| Formula | Case | Method | Remark | ΔZPE of the forward barrier for H [eV] | ZPE correction to the forward barrier (D) [eV] | ZPVE correction to the reverse reaction barrier with H [eV] | Zero-point correction to the reverse barrier with deuterium [eV] | ZPE correction to ΔE_rxn with ordinary hydrogen (protium) [eV] | Zero-point energy contribution to ΔE of reaction, with deuterium [eV] |
|---|---|---|---|---|---|---|---|---|---|
| normal C-C bond near the interface between SiO₂ and the polar faces of 4H-SiC (model 4) | 1.1 Å into the 4H-SiC from interface 1, the Si face, (0001), of 4H-SiC against SiO2, total charge 0, reaction: C-C + H2 → C-H + H-C | r²SCAN | one path at one site in one model; only H's modes are counted; not checked against measurements | 0.014 | 0.010 | -0.232 | -0.164 | 0.247 | 0.175 |